DFT results

formula & system & theory & remark & defect level (0/-1) above E$_{V}$ of 4H-SiC [eV] & (0/-1) level below E$_{C}$ of 4H-SiC [eV] & trap energy E$_{T}$ − E$_{V}$ for the 0/-1 transition, with respect to the a-SiO$_{2}$ valence band [eV] & E$_{C}$ − E$_{t}$ (0/-1, a-SiO$_{2}$) [eV] \\
\hline
H atom in an interstitial position near the boundary between nitrided SiO$_{2}$ and 4H-SiC polar faces & nitrided SiO$_{2}$/4H-SiC(0001) interface 1 (Si face), 1.9 Å into the a-SiO$_{2}$, bound to 1 N in the +1 charge state and 1 Si in the -1 state & HSE06 & one site in one model; a metastable level; this method missed its lab check & 0.78 & 2.35 & 3.33 & 4.15 \\